Compound  Space group  System  Method  Remark  Surface energy σ [J/m²]  expt.
monoclinic TaW  No. 10  (010) face, slab thickness = 6.8 Å  PBEsol  -  3.18  -
TaNbW2O8  Cmm2  (010) surface, 3.5 Å film  PET-OMAD-S (machine-learned potential)  -  1.27  -
tetragonal InN$_{4}$Sc$_{2}$Y  No. 119  (100) face, slab thickness = 11.6 Å  PBE  doubtful: it includes the strain energy of another functional's geometry  0.87  -
monoclinic Ir$_{6}$Ru  No. 12  (100) face, slab thickness = 8.5 Å  PBE  doubtful: it includes the strain energy of another functional's geometry  3.23  -
trigonal HfN$_{3}$VZr  No. 156  (11$\bar{2}$0) face, slab thickness = 9.5 Å  BLYP  doubtful: it includes the strain energy of another functional's geometry  1.92  -
monoclinic CuF$_{4}$In  No. 12  (100) face, slab thickness = 13.7 Å  PBE+U+D3(BJ)  doubtful  1.02  -
rhombohedral antimony  -  (0001) face, slab thickness = 14.7 Å  PET-MAD-S 1.6 (machine-learned potential)  -  0.19  -
tetragonal strontium lanthanum gallate  No. 107  (100) face, slab thickness = 5.8 Å  MACE-MPA-0 (machine-learned potential)  -  1.14  -
β-HgS  F-43m  (110) surface, 8.4 Å film  PBEsol  -  0.22  -
trigonal AlN$_{2}$Y  No. 156  (11$\bar{2}$0) face, slab thickness = 5.2 Å  PET-MAD-S 1.6+D3(BJ) (machine-learned potential)  -  1.34  -
L10 AuAg  P4/mmm  (110) surface, 8.2 Å film  PBEsol  doubtful: it includes the strain energy of another functional's geometry  1.39  -
orthorhombic FeSeTe  No. 31  (100) face, slab thickness = 3.7 Å  PBE  doubtful: it includes the strain energy of another functional's geometry  0.71  -
tetragonal C$_{2}$HfZr  No. 123  (110) face, slab thickness = 4.6 Å  LDA  -  2.12  -
Ru2PtNi  P3m1  (11-20) surface, 6.7 Å film  LDA  doubtful: it includes the strain energy of another functional's geometry  3.40  -
orthorhombic Pb$_{2}$SeTe  No. 26  (110) face, slab thickness = 6.4 Å  PET-OMat-S (machine-learned potential)  -  0.09  -
rhombohedral Al$_{3}$As$_{3}$BiGa  No. 160  (11$\bar{2}$0) face, slab thickness = 6.2 Å  r2SCAN  -  0.67  -
L21 Co$_{2}$GeZn  -  (110) face, slab thickness = 8.0 Å  PBE  doubtful: it includes the strain energy of another functional's geometry  1.22  -
trigonal PbSeSn$_{2}$Te$_{2}$  No. 156  (11$\bar{2}$0) face, slab thickness = 6.6 Å  RPBE  doubtful: it includes the strain energy of another functional's geometry  0.22  -
Sn  Cmce  (001) surface, 9.7 Å film  MACE-MPA-0 (machine-learned potential)  -  0.29  Sn (I41/amd): mean surface energy = 0.673 J/m² (at melting point, in vacuum, zero creep)
B2 IrAl  Pm-3m  (110) surface, 19.0 Å film  PBE  doubtful: it includes the strain energy of another functional's geometry  1.85  -
Ta2TiC3  Immm  (001) surface, 4.7 Å film  MACE-MPA-0 (machine-learned potential)  -  3.31  -
tetragonal yttrium orthovanadate  No. 141  (110) face, slab thickness = 10.1 Å  LDA+U  doubtful: it includes the strain energy of another functional's geometry  1.06  -
L10 IrV  No. 123  (110) face, slab thickness = 7.7 Å  PBE  doubtful: it includes the strain energy of another functional's geometry  3.01  -
monoclinic C$_{5}$HfNb$_{2}$Ta$_{2}$  No. 8  (010) face, slab thickness = 4.5 Å  PET-OMAD-S (machine-learned potential)  -  1.76  -